At the ωB97M-V/SMD//B3LYP-D4 level, the aqueous cleavage of the Si-O bond of Si(C(CH3)3)(CH3)2-OSiH3 (a cluster model of a silylated oxide or low-k film) by acid hydrolysis with H3O⁺ (3 further explicit waters, etchant at 1 mol/L, direct path with no adduct) (remark: this method missed its lab check; probably too high, as the hydronium must stay beside the bond) shows a G(reactant complex) − G(separated reactants) at 25 °C of 35.6 kJ/mol, a relative free energy of the transition state with respect to the separated reactants, one Si-O bond forms, another Si-O bond breaks and H transfers, 25 °C of 109.0 kJ/mol and a G_rel of the product complex (25 °C, reference: infinitely separated reactants) of 50.8 kJ/mol.
According to LC-ωPBE-D3(BJ)/SMD//B3LYP-D4, the aqueous cleavage of the Si-O bond of Si(OH)3-OHf(OH)3 (a cluster model of a silicate of Hf) by HF2⁻ (3 further explicit waters, etchant at 1 mol/L, associative path) (remark: this method missed its lab check; includes the metal's uptake of water; the metal may hold too few waters; forms with a further bridge, which can be much lower, were left out) has a G(reactant complex) − G(separated reactants) at 25 °C of -54.6 kJ/mol.
At the ωB97M-V/C-PCM//B3LYP-D4 level, acid hydrolysis of the Si–O bond in the SiO2 cluster model SiF3-OSiH3 by aqueous H3O⁺ (with 2 extra explicit water molecules and 1 M etchant, via an associative route) (remark: this method missed its lab check; probably too high, as the hydronium must stay beside the bond) shows a G(reactant complex) − G(separated reactants) at 25 °C of 36.2 kJ/mol, a free energy of intermediate 1 (adduct) at 25 °C with respect to the separated reactants of 75.9 kJ/mol, a ΔG‡ of TS2 (2 H transfers) measured from the separated reactants at 25 °C of 90.7 kJ/mol, a G(INT2, adduct) − G(separated reactants) at 25 °C of 77.6 kJ/mol and a G_rel of the product complex (25 °C, reference: infinitely separated reactants) of 56.9 kJ/mol.
According to ωB97M-V/SMD//B3LYP-D4, the aqueous oxidation of the Ge-Si bond of Ge(OH)3-SiH3 (a cluster model of SiGe) by H2O2 with F⁻ (3 further explicit waters, etchant at 1 mol/L, its parts already together, multistep oxidation) (remark: this method missed its lab check) has a G(reactant complex) − G(separated reactants) at 25 °C of 10.5 kJ/mol, a relative Gibbs energy of TS1 (Si-F formation, 25 °C, separated reactants taken as zero) of 35.9 kJ/mol, a G(INT1) − G(separated reactants) at 25 °C with the bond intact of 16.0 kJ/mol, a free energy of the second transition state (Ge–Si bond breaking) relative to the isolated reactants at 25 °C of 28.2 kJ/mol, a ΔG(INT2) vs. separated reactants (bond broken, site left vacant, 25 °C) of -26.4 kJ/mol and a Gibbs free energy of TS3 (Si–O bond formation with H transfer) relative to the separated reactants at 25 °C of -11.0 kJ/mol.
At the ωB97M-V/C-PCM//B3LYP-D4 level, anionic HF2⁻ cleavage of the Sn-O bond of the Sn(CH3)(OH)2-OSn(OH)2CH3 cluster (tin-oxo resist model) in water (explicit solvation by 3 further H2O, 1 mol dm⁻³ etchant, mechanism in which the metal first coordinates the new ligand) (remark: this method missed its lab check; includes the metal's uptake of water; the metal may hold too few waters; forms with a further bridge, which can be much lower, were left out) shows a G(reactant complex) − G(separated reactants) at 25 °C of -16.2 kJ/mol, a Gibbs energy change at 25 °C from the separated reactants to the first intermediate (bond uncleaved, metal bearing a new group other than water) of -44.5 kJ/mol, a ΔG of TS2 vs. separated reactants (Sn–F formation, 25 °C) of -23.1 kJ/mol, a relative free energy of the bond-intact second intermediate bearing a new non-aqua ligand on the metal (25 °C, sum of isolated reactants set to zero) of -80.6 kJ/mol, a free energy at 25 °C of the third activated complex (cleavage of the Sn-O bond) with the separated reactants taken as zero of -46.5 kJ/mol and a G_rel of the product complex (25 °C, reference: infinitely separated reactants) of -57.0 kJ/mol.
According to ωB97M-V/SMD//B3LYP-D4, NH4⁺-assisted Ge–O cleavage by aqueous HF2⁻ in the Ge(OH)3-OGe(OH)3 model of GeO2 (explicit solvation by 3 extra waters, 1 molar etchant in preassociated form, associative channel) (remark: this method missed its lab check) has a G(reactant complex) − G(separated reactants) at 25 °C of 2.9 kJ/mol.
According to ωB97M-V/C-PCM//B3LYP-D4, the cleavage of the Si-Si bond in the silicon model cluster Si(SiH3)2(OH)-SiH3 by HF assisted by a second HF in water (explicit solvation by 3 extra waters, 1 molar etchant in preassociated form, associative channel) (remark: this method missed its lab check) has a G(reactant complex) − G(separated reactants) at 25 °C of 35.2 kJ/mol.
At the r²SCAN-D4/SMD//B3LYP-D4 level, the Ge-Ge bond-breaking attack of HF2⁻(aq) on the Ge(GeH3)(OH)2-GeH3 cluster model of germanium (1 M etchant, +2 explicit H2O, direct reaction, no adduct formed) (remark: this method missed its lab check) shows a G(reactant complex) − G(separated reactants) at 25 °C of 13.1 kJ/mol, a ΔG‡ of the first step (concerted Ge–F formation and Ge–Ge cleavage) measured from the separated reactants at 25 °C of 108.3 kJ/mol, a Gibbs free energy of the intermediate (bond cleaved, new group on the central atom) relative to the separated reactants at 25 °C of 97.9 kJ/mol, a ΔG‡ of TS2 (3 H transfers) measured from the separated reactants at 25 °C of 102.2 kJ/mol and a G_rel of the product complex (25 °C, reference: infinitely separated reactants) of -6.7 kJ/mol.
According to LC-ωPBE-D3(BJ)/SMD//B3LYP-D4, the aqueous cleavage of the Si-O bond of SiF3-OTi(OH)3 (a cluster model of a silicate of Ti) by HF (3 further explicit waters, etchant at 1 mol/L, associative path) (remark: this method missed its lab check; includes the metal's uptake of water; the metal may hold too few waters; forms with a further bridge, which can be much lower, were left out) has a G(reactant complex) − G(separated reactants) at 25 °C of 4.0 kJ/mol, a relative Gibbs energy of TS1 (Si-F formation, 25 °C, separated reactants taken as zero) of 19.7 kJ/mol, a free energy of intermediate 1 (adduct) at 25 °C with respect to the separated reactants of -16.5 kJ/mol, a ΔG‡ of TS2 (2 H transfers) measured from the separated reactants at 25 °C of 23.0 kJ/mol, a G(INT2, adduct) − G(separated reactants) at 25 °C of 0.7 kJ/mol and a free energy of the Si–O bond-forming transition state TS3 relative to the isolated reactants at 25 °C of 12.1 kJ/mol.
According to PBE0-D3(BJ)/SMD//B3LYP-D4, the rupture of the Si–N linkage of Si(NH2)(OH)2–NH2 (a molecular model of silicon nitride) by H3PO4 and H3O⁺ acting together in water (explicit solvation by 3 extra waters, 1 molar etchant in preassociated form, associative channel) (remark: this method missed its lab check) has a G(reactant complex) − G(separated reactants) at 25 °C of -26.5 kJ/mol, a relative Gibbs energy of TS1 (Si-O formation, 25 °C, separated reactants taken as zero) of -18.0 kJ/mol, a Gibbs energy of the addition intermediate at 25 °C measured from the isolated reactants of -85.6 kJ/mol, a relative Gibbs energy of TS2 (Si-N cleavage and H transfer, 25 °C, separated reactants = 0) of -51.3 kJ/mol and a G_rel of the product complex (25 °C, reference: infinitely separated reactants) of -131.1 kJ/mol.
According to LC-ωPBE-D3(BJ)/SMD//B3LYP-D4, the Si–N bond-breaking reaction of Si(NH2)F2-NHSiH3 (a cluster representing silicon nitride) with HF and H3PO4 in water (explicit solvation by 3 extra waters, 1 molar etchant in preassociated form, associative channel) (remark: this method missed its lab check) has a G(reactant complex) − G(separated reactants) at 25 °C of 32.3 kJ/mol, a free energy of intermediate 1 (adduct) at 25 °C with respect to the separated reactants of -41.3 kJ/mol, a Gibbs free energy of TS2 (Si–F bond formation and 2 H transfers) relative to the separated reactants at 25 °C of 0.2 kJ/mol, a G(INT2, adduct) − G(separated reactants) at 25 °C of -35.4 kJ/mol, a G_rel of the 3rd TS (2 H transfers, T = 25 °C, separated reactants as reference) of -34.2 kJ/mol and a ΔG(INT3, adduct) vs. separated reactants at 25 °C of -105.8 kJ/mol.
According to ωB97M-V/SMD//B3LYP-D4, the aqueous cleavage of the Ge-O bond of GeH3-OH by OH⁻ (3 further explicit waters, etchant at 1 mol/L, associative path) (remark: this method missed its lab check) has a G(reactant complex) − G(separated reactants) at 25 °C of 15.1 kJ/mol, a free energy of TS1 (Ge–O formation with H transfer) relative to the isolated reactants at 25 °C of 39.1 kJ/mol, a Gibbs energy of the addition intermediate at 25 °C measured from the isolated reactants of 30.9 kJ/mol, a relative Gibbs energy of TS2 (Ge-O cleavage and H transfer, 25 °C, separated reactants = 0) of 39.1 kJ/mol and a G_rel of the product complex (25 °C, reference: infinitely separated reactants) of 13.7 kJ/mol.
According to LC-ωPBE-D3(BJ)/SMD//B3LYP-D4, the aqueous oxidation of the Ge-Ge bond of GeH-Ge at a corner of a ten-atom cage cut from germanium and capped with H, as on a (111) face (a cluster model of germanium) by H2O2 (one-step oxidation, [etchant] = 1 M, 3 extra explicit H2O) (remark: this method missed its lab check) has a G(reactant complex) − G(separated reactants) at 25 °C of 22.6 kJ/mol, a Gibbs energy of the transition state relative to the separated reactants (2 Ge-O bonds form, Ge-Ge breaks, O-O breaks and 4 H transfers, 25 °C) of 207.0 kJ/mol and a G_rel of the product complex (25 °C, reference: infinitely separated reactants) of -312.5 kJ/mol.
According to r²SCAN-D4/SMD//B3LYP-D4, the breaking of the Y-O bond in a cluster model of Y2O3, Y(OH)F(H2O)-OY(OH)2(H2O), on reaction with H3PO4 in the aqueous phase (explicit solvation by 3 further H2O, 1 mol dm⁻³ etchant, mechanism in which the metal first coordinates the new ligand) (remark: this method missed its lab check; includes the metal's uptake of water; the metal may hold too few waters; forms with a further bridge, which can be much lower, were left out) has a G(reactant complex) − G(separated reactants) at 25 °C of -146.6 kJ/mol, a relative Gibbs energy of TS1 (Y-O formation, 25 °C, separated reactants taken as zero) of -138.8 kJ/mol, a Gibbs energy change at 25 °C from the separated reactants to the first intermediate (bond uncleaved, metal bearing a new group other than water) of -174.5 kJ/mol and a ΔG of TS2 vs. separated reactants (Y–O formation, 25 °C) of -165.4 kJ/mol.
According to ωB97M-V/C-PCM//B3LYP-D4, N(CH3)4⁺-assisted Si–Ge cleavage by aqueous OH⁻ in the Si(GeH3)2(OH)-GeH3 model of SiGe (explicit solvation by 3 extra waters, 1 molar etchant in preassociated form, associative channel) (remark: this method missed its lab check) has a G(reactant complex) − G(separated reactants) at 25 °C of -24.5 kJ/mol, a relative Gibbs energy of TS1 (Si-O formation, 25 °C, separated reactants taken as zero) of 20.0 kJ/mol, a free energy of intermediate 1 (adduct) at 25 °C with respect to the separated reactants of -16.0 kJ/mol, a free energy of intermediate 2, with the bond cleaved and a new group on the centre, relative to the isolated reactants at 25 °C of -44.4 kJ/mol, a ΔG‡ for H transfer via TS3 measured from the separated reactants at 25 °C of -27.2 kJ/mol and a G_rel of the product complex (25 °C, reference: infinitely separated reactants) of -101.3 kJ/mol.
According to PBE0-D3(BJ)/SMD//B3LYP-D4, the aqueous cleavage of the Si-N bond of Si(NHSiH3)(NH2)2-NH2 (a cluster model of silicon nitride) by HF with H3PO4 (3 further explicit waters, etchant at 1 mol/L, its parts already together, associative path) (remark: this method missed its lab check) has a G(reactant complex) − G(separated reactants) at 25 °C of -30.7 kJ/mol, a relative Gibbs energy of TS1 (Si-O formation, 25 °C, separated reactants taken as zero) of -2.0 kJ/mol, a free energy of intermediate 1 (adduct) at 25 °C with respect to the separated reactants of -82.8 kJ/mol, a Gibbs free energy of TS2 (Si–F bond formation with H transfer) relative to the separated reactants at 25 °C of -5.1 kJ/mol, a G(INT2, adduct) − G(separated reactants) at 25 °C of -85.6 kJ/mol and a ΔG(INT3, adduct) vs. separated reactants at 25 °C of -108.6 kJ/mol.
According to r²SCAN-D4/SMD//B3LYP-D4, hydrolytic cleavage of the B–N bond of the BN cluster B(NH2)2-NHB(NH2)2 in aqueous solution (in neat water with 3 additional explicit waters, associative route) (remark: this method missed its lab check) has a G(reactant complex) − G(separated reactants) at 25 °C of 5.7 kJ/mol, a relative Gibbs energy of TS1 (B-O formation, 25 °C, separated reactants taken as zero) of 82.5 kJ/mol, a free energy of intermediate 1 (adduct) at 25 °C with respect to the separated reactants of 10.6 kJ/mol, a G(INT2, adduct) − G(separated reactants) at 25 °C of 33.7 kJ/mol, a ΔG(INT3, adduct) vs. separated reactants at 25 °C of 30.8 kJ/mol and a fourth transition-state free energy with respect to infinitely separated reactants (boron–nitrogen bond cleavage, 25 °C) of 31.6 kJ/mol.
At the PBE0-D3(BJ)/SMD//B3LYP-D4 level, the aqueous cleavage of the Si-Ge bond of SiH3-GeH3 (a cluster model of SiGe) by acid hydrolysis with H3O⁺ (3 further explicit waters, etchant at 1 mol/L, direct path with no adduct) (remark: this method missed its lab check; probably too high, as the hydronium must stay beside the bond) shows a G(reactant complex) − G(separated reactants) at 25 °C of 30.9 kJ/mol, a G_rel of the TS (Si–O formation + Si–Ge scission + 2 H transfers, 25 °C, zero at isolated reactants) of 155.6 kJ/mol and a G_rel of the product complex (25 °C, reference: infinitely separated reactants) of -2.4 kJ/mol.
According to PBE0-D3(BJ)/SMD//B3LYP-D4, the aqueous cleavage of the Ge-Ge bond of GeH2-Ge on an edge of a ten-atom cage cut from germanium and capped with H, as on a (100) face (a cluster model of germanium) by OH⁻ (1 M etchant, +3 explicit H2O, direct reaction, no adduct formed) (remark: this method missed its lab check) has a G(reactant complex) − G(separated reactants) at 25 °C of 22.5 kJ/mol, a Gibbs free energy of TS1 (Ge–O formation, Ge–Ge cleavage and H transfer) relative to the separated reactants at 25 °C of 82.9 kJ/mol, a Gibbs free energy of the intermediate (bond cleaved, new group on the central atom) relative to the separated reactants at 25 °C of 77.7 kJ/mol, a free energy of the hydrogen-transfer transition state TS2 with respect to the isolated reactants at 25 °C of 113.5 kJ/mol and a G_rel of the product complex (25 °C, reference: infinitely separated reactants) of 64.1 kJ/mol.
According to LC-ωPBE-D3(BJ)/SMD//B3LYP-D4, the hydrolysis of the Si–F bond of Si(OH)3-F in water (in neat water with 4 additional explicit waters, associative route) (remark: this method missed its lab check) has a G(reactant complex) − G(separated reactants) at 25 °C of 11.9 kJ/mol, a relative Gibbs energy of TS1 (Si-O formation, 25 °C, separated reactants taken as zero) of 45.7 kJ/mol, a free energy of intermediate 1 (adduct) at 25 °C with respect to the separated reactants of 31.9 kJ/mol, a G(INT2, adduct) − G(separated reactants) at 25 °C of 46.5 kJ/mol, a free energy at 25 °C of the third activated complex (cleavage of the Si-F bond) with the separated reactants taken as zero of 72.4 kJ/mol and a G_rel of the product complex (25 °C, reference: infinitely separated reactants) of 28.4 kJ/mol.
According to ωB97M-V/C-PCM//B3LYP-D4, the aqueous cleavage of the Si-N bond of SiF3-NHSiH3 (a cluster model of silicon nitride) by acid hydrolysis with H3O⁺ (1 further explicit water, etchant at 1 mol/L, associative path) (remark: this method missed its lab check; with so few waters the separated reactants lie too high, so the etchant seems too reactive) has a G(reactant complex) − G(separated reactants) at 25 °C of 39.6 kJ/mol, a relative Gibbs energy of TS1 (Si-O formation, 25 °C, separated reactants taken as zero) of 40.3 kJ/mol, a free energy of intermediate 1 (adduct) at 25 °C with respect to the separated reactants of -0.3 kJ/mol, a free energy of the hydrogen-transfer transition state TS2 with respect to the isolated reactants at 25 °C of 29.6 kJ/mol, a G(INT2, adduct) − G(separated reactants) at 25 °C of 20.1 kJ/mol and a G_rel of TS3 (breaking Si···N bond, 2 H transfers, zero at separated reactants, 25 °C) of 43.4 kJ/mol.
According to ωB97M-V/SMD//B3LYP-D4, the aqueous oxidation of the Zn-Se bond of Zn(OH)(H2O)2-SeH (a cluster model of ZnSe) by Br2 (3 further explicit waters, etchant at 1 mol/L, multistep oxidation) (remark: this method missed its lab check; includes the metal's uptake of water; the metal may hold too few waters) has a G(reactant complex) − G(separated reactants) at 25 °C of 6.9 kJ/mol, a relative Gibbs energy of TS1 (Se-Br formation, 25 °C, separated reactants taken as zero) of 11.3 kJ/mol, a free-energy change at 25 °C from the separated reactants to the intermediate with the bond unbroken and no new group besides water on the metal of -46.8 kJ/mol and a G_rel of the product complex (25 °C, reference: infinitely separated reactants) of -120.0 kJ/mol.
According to ωB97M-V/SMD//B3LYP-D4, the aqueous cleavage of the Mo-O bond of MoO2(OH)-OMoO2OH (a cluster model of MoO3) by HF (6 further explicit waters, etchant at 1 mol/L, a path on which the metal first binds the new group) (remark: this method missed its lab check; includes the metal's uptake of water; the metal may hold too few waters; forms with a further bridge, which can be much lower, were left out) has a G(reactant complex) − G(separated reactants) at 25 °C of 2.5 kJ/mol, a free energy of TS1 (Mo–F formation with H transfer) relative to the isolated reactants at 25 °C of 6.4 kJ/mol, a Gibbs energy change at 25 °C from the separated reactants to the first intermediate (bond uncleaved, metal bearing a new group other than water) of -28.6 kJ/mol, a free energy of the hydrogen-transfer transition state TS2 with respect to the isolated reactants at 25 °C of -2.1 kJ/mol, a relative free energy of the bond-intact second intermediate bearing a new non-aqua ligand on the metal (25 °C, sum of isolated reactants set to zero) of -8.0 kJ/mol and a free energy at 25 °C of the third activated complex (cleavage of the Mo-O bond) with the separated reactants taken as zero of 22.5 kJ/mol.
At the ωB97M-V/SMD//B3LYP-D4 level, the attack of HF2⁻ on SiF3-OGa(OH)2(H2O) (a cluster representing gallium silicate) that breaks the Si–O bond in water (with 3 extra explicit water molecules and 1 M etchant, via an associative route) (remark: this method missed its lab check; includes the metal's uptake of water; the metal may hold too few waters; forms with a further bridge, which can be much lower, were left out) shows a G(reactant complex) − G(separated reactants) at 25 °C of -6.0 kJ/mol, a free energy of TS1 (Si–F formation with H transfer) relative to the isolated reactants at 25 °C of 6.3 kJ/mol, a free energy of intermediate 1 (adduct) at 25 °C with respect to the separated reactants of -32.3 kJ/mol, a G(INT2, adduct) − G(separated reactants) at 25 °C of -27.5 kJ/mol, a Gibbs free energy of TS3 (Si–F bond formation with H transfer) relative to the separated reactants at 25 °C of -14.2 kJ/mol and a ΔG(INT3, adduct) vs. separated reactants at 25 °C of -67.4 kJ/mol.
According to PBE0-D3(BJ)/SMD//B3LYP-D4, the breaking of the Ge-O bond in a cluster model of GeO2, GeF3-OGe(OH)3, by HF with H3O⁺ participation in the aqueous phase (explicit solvation by 3 extra waters, 1 molar etchant in preassociated form, associative channel) (remark: this method missed its lab check) has a G(reactant complex) − G(separated reactants) at 25 °C of 22.6 kJ/mol.
At the LC-ωPBE-D3(BJ)/SMD//B3LYP-D4 level, Ge-Si bond oxidation by H2O2 + HCl in water (SiGe, cluster model Ge(SiH3)2(OH)-SiH3) (stepwise oxidation mechanism, with 3 additional explicit waters, etchant as a preformed complex at 1 M) (remark: this method missed its lab check) shows a G(reactant complex) − G(separated reactants) at 25 °C of 6.7 kJ/mol, a free energy of TS1 (Si–O formation with H transfer) relative to the isolated reactants at 25 °C of 78.7 kJ/mol, a G(INT1) − G(separated reactants) at 25 °C with the bond intact of 65.7 kJ/mol, a free energy of the second transition state (Ge–Si bond breaking) relative to the isolated reactants at 25 °C of 100.8 kJ/mol, a ΔG(INT2) vs. separated reactants (bond broken, site left vacant, 25 °C) of 69.7 kJ/mol and a Gibbs energy of the third transition state relative to the separated reactants (Ge-O forms, O-O breaks and 2 H transfers, 25 °C) of 116.6 kJ/mol.
At the PBE0-D3(BJ)/SMD//B3LYP-D4 level, the aqueous oxidation of the Si-P bond of Si(OH)3-PH2 (a cluster model of phosphorus-doped silicon) by peracetic acid (3 further explicit waters, etchant at 1 mol/L, multistep oxidation) (remark: this method missed its lab check) shows a G(reactant complex) − G(separated reactants) at 25 °C of 16.5 kJ/mol, a Gibbs energy of the first transition state relative to the separated reactants (P-O forms, O-O breaks and H transfer, 25 °C) of 67.9 kJ/mol, a Gibbs energy of the first intermediate relative to the separated reactants (with the bond whole after the oxidant has split, 25 °C) of -318.3 kJ/mol, a ΔG of TS2 vs. separated reactants (Si–O formation, 25 °C) of -283.0 kJ/mol, a Gibbs energy of the second intermediate relative to the separated reactants (adduct after the oxidant has split, 25 °C) of -300.1 kJ/mol and a G_rel of the product complex (25 °C, reference: infinitely separated reactants) of -401.3 kJ/mol.
According to PBE0-D3(BJ)/SMD//B3LYP-D4, the breaking of the germanium–germanium bond in GeH(OH)2-GeH3 (a molecular model of germanium) by the OH⁻ anion with the N(CH3)4⁺ cation in water (explicit solvation by 3 extra waters, 1 molar etchant in preassociated form, associative channel) (remark: this method missed its lab check) has a G(reactant complex) − G(separated reactants) at 25 °C of 2.0 kJ/mol, a Gibbs free energy of the first transition state (Ge-O bond formation and 2 H transfers) relative to the separated reactants at 25 °C of 34.6 kJ/mol, a free energy of intermediate 1 (adduct) at 25 °C with respect to the separated reactants of 20.9 kJ/mol, a Gibbs energy change from the separated reactants to transition state 2 (Ge–Ge bond scission) at 25 °C of 57.0 kJ/mol, a free energy of intermediate 2, with the bond cleaved and a new group on the centre, relative to the isolated reactants at 25 °C of 43.8 kJ/mol and a ΔG‡ for H transfer via TS3 measured from the separated reactants at 25 °C of 63.1 kJ/mol.
At the LC-ωPBE-D3(BJ)/SMD//B3LYP-D4 level, the aqueous cleavage of the Ge-O bond of GeH2(GeH3)-OH (a cluster model of germanium) by water (3 further explicit waters, in pure water, associative path) (remark: this method missed its lab check) shows a G(reactant complex) − G(separated reactants) at 25 °C of 14.2 kJ/mol, a Gibbs energy of the addition intermediate at 25 °C measured from the isolated reactants of 101.3 kJ/mol and a G_rel of the product complex (25 °C, reference: infinitely separated reactants) of 16.4 kJ/mol.
According to DLPNO-CCSD(T)/CBS//B3LYP-D4 plus ωB97M-V/SMD solvation, F⁻-induced Ge-Si bond rupture with NH4⁺ present in the GeH3-SiH3 cluster model of SiGe in aqueous media (reactants plus 3 explicit H2O, preformed etchant complex conc. 1 M, direct non-adduct route) (remark: this method missed its lab check) has a G(reactant complex) − G(separated reactants) at 25 °C of 33.0 kJ/mol, a ΔG(INT1) relative to the separated reactants, bond broken with a new group on the center, 25 °C of 174.5 kJ/mol, a free energy of intermediate 2, with the bond cleaved and a new group on the centre, relative to the isolated reactants at 25 °C of 177.2 kJ/mol and a G_rel of the product complex (25 °C, reference: infinitely separated reactants) of 61.6 kJ/mol.
According to ωB97M-V/C-PCM//B3LYP-D4, the aqueous cleavage of the Si-O bond of Si-OH at a bridgehead of the cage Si(OSiH2O)3SiH (a cluster model of SiO2) by OH⁻ (with 3 extra explicit water molecules and 1 M etchant, via an associative route) (remark: this method missed its lab check) has a G(reactant complex) − G(separated reactants) at 25 °C of -18.1 kJ/mol, a free energy of TS1 (Si–O formation with H transfer) relative to the isolated reactants at 25 °C of 43.5 kJ/mol, a Gibbs energy of the addition intermediate at 25 °C measured from the isolated reactants of -1.3 kJ/mol, a free energy of the second transition state (Si–O bond breaking) relative to the isolated reactants at 25 °C of 48.8 kJ/mol and a G_rel of the product complex (25 °C, reference: infinitely separated reactants) of -18.8 kJ/mol.
According to ωB97M-V/SMD//B3LYP-D4, the aqueous cleavage of the Zn-O bond of Zn(OH)(H2O)2-OZn(OH)(H2O)2 (a cluster model of an oxide of In, Ga, Zn or Sn, such as IGZO or ITO) by acetic acid (explicit solvation by 3 further H2O, 1 mol dm⁻³ etchant, mechanism in which the metal first coordinates the new ligand) (remark: this method missed its lab check; includes the metal's uptake of water; the metal may hold too few waters; forms with a further bridge, which can be much lower, were left out) has a G(reactant complex) − G(separated reactants) at 25 °C of -30.4 kJ/mol and a ΔG(separated reactants → intermediate) at 25 °C, with the bond still intact and a new ligand other than water on the metal of -46.5 kJ/mol.